* amorphous In-Ga-Zn-O (In:Ga:Zn = 1:3:2), O atom (bonded to 1 In, 1 Ga and 1 Zn at 1.86 to 2.07 Å), quenched, defect-free, sample ID 3: r2SCAN with semicore states (remark: such values missed their lab check; a learned potential made the glass) C_Q(¹⁷O) 5.97 MHz